DFT results

Within RPBE, Cs3RbO4 in C2 is found to have an electron effective mass of 0.71 electron masses. Within r2SCAN+D3(BJ), β-AlLi is found to have a volume of 15.5 Å³ per atom. A neutral vacant Se site (site 1 of 4) in 4Ha-NbSe2 (36-atom supercell, Se-rich conditions) was studied in DFT (LDA) (remark: doubtful: it includes the strain energy of another functional's geometry), where its formation energy equals 2.42 eV. Within revPBE, AuSn2(111) surface in Fm-3m, no. 225 (3.8-Å-thick slab) is found to have a calculated band gap of 0.00 eV. Measurements on bulk AuSn2 (Pbca) find a band gap of 0 eV (a metal, no gap). Within DFT-PBE, α-Bi2Pd(001) surface in C2/m, no. 12 (5.6-Å-thick slab) is found to have a surface energy of 0.40 J/m². Within DFT-PBE, hexagonal Si2Y(11-20) surface (10.2-Å-thick slab) (remark: doubtful: it includes the strain energy of another functional's geometry) is found to have a surface energy of 0.57 J/m². Within PET-OMat-S (machine-learned potential), In at the Mo position in MoReS2Te2 in Imm2, no. 44 (site fraction 1/4) is found to have a substitution energy of 2.53 eV. Sb at the Mg position (site 1 of 2) in H4Mg3O5 in P-3m1, no. 164 (site fraction 1/12) was studied in HSE06@PBE, where its calculated widest gap near the Fermi level equals 1.316 eV, its calculated gap between filled and empty levels equals 1.144 eV, its net spin moment of the cell equals 1 μB and its largest spin moment on one atom equals 0.271 μB. Ti substituting for Y (site 4 of 4) in Y2ScAlN4 in R3m (25% Ti) was studied in DFT (LDA), where its calculated gap between filled and empty levels equals 0.000 eV. Within DFT-PBE, cubic CsI(110) surface (16.5-Å-thick slab) is found to have an ionization energy of 4.94 eV. Measurements on CsI (Pm-3m) find an ionisation energy of 6.4 eV (photoemission threshold). In at the Cd position (site 3 of 5) in ordered CdS0.8Se0.2 in Cm, no. 8 (site fraction 1/15) was studied in DFT-PBEsol, where its lattice constant a equals 13.86 Å, its lattice constant b equals 4.182 Å, its lattice constant c equals 10.24 Å, its mean distance from the doped site to its 4 nearest neighbours equals 2.572 Å and its change in volume per atom equals 1.198 %. Within DFT (LDA), a (001) film of LiZn (~7 Å thick, outermost Li replaced by Mg) is found to have a work function of 3.66 eV. AuLi2NiO4(100) surface in I-4m2, no. 119 (10.8-Å-thick slab) was studied in PW91, where its calculated band gap equals 0.00 eV. ordered Al0.25In0.5Ga0.25N in P-42m, no. 111 was studied in r2SCAN+D3(BJ), where its transverse speed of sound in a polycrystal equals 3.640 km/s and its elastic Debye temperature equals 514.8 K. chalcopyrite CuGaS2 was studied in PBE+D3(BJ), where its calculated band gap equals 0.75 eV. When it is measured, the band gap is 2.38 eV (chalcopyrite, 298 K). Within DFT-r2SCAN, a neutral Ga interstitial in GaAl3As4 in Amm2 (64-atom cell) is found to have a largest shift of a host atom of 0.158 Å.